Simulation summary

crystal  symmetry  case  functional  result
(010)-oriented Al₆P₂As₃Sb surface  #8  thickness t = 12.1 Å  DFT (PBE)  surface energy 0.64 J/m²
ordered In₀.₄Ga₀.₆As₀.₈Sb₀.₂  #8  -  PET-OMAD-S (machine-learned potential)  volume 26.0 Å³ per atom
(110)-oriented B2 ScRu surface  -  thickness t = 6.7 Å  DFT (PBEsol)  work function 4.30 eV
MgCdSSe  P3m1  (11-20) surface, 6.2 Å film  r2SCAN meta-GGA  mean distance to the nearest neighbour 2.467 Å; distance between the film's outermost nuclei 4.706 Å; shortest distance between two atoms 2.374 Å